We ran r²SCAN+rVV10 on SnS2 monolayer supported on RhTe2 and found that its rigid work of separation is 0.259 J/m^2, its sheet-to-surface distance is 3.35 Å, its work function Φ of the contact is 5.17 eV and its vacuum level (VL) shift due to the added sheet is 0.0719 eV.
When Fm-3m Co(111) on Fm-3m Co2MnSi(111) is calculated with r²SCAN+rVV10, the work per unit area to separate the interface into two free surfaces is 4.41 J/m^2, the shortest interatomic distance across the interface is 2.18 Å and the ΔΦ (Co relative to Co2MnSi) is 1.01 eV.
When the orthorhombic Zr3AlN(001)/cubic CoSi(100) interface is calculated with r²SCAN+rVV10, the work per unit area to separate the interface into two free surfaces is 3.53 J/m^2, the shortest interatomic distance across the interface is 2.42 Å and the ΔΦ (Zr3AlN relative to CoSi) is -0.757 eV.
We ran r²SCAN+rVV10 with HSE06 band edges on a film of cubic SnTe(100) on rhombohedral GeTe(11-20) and found that its valence band lineup (SnTe measured from GeTe) is 0.398 eV and its conduction band lineup (SnTe measured from GeTe) is -0.0525 eV.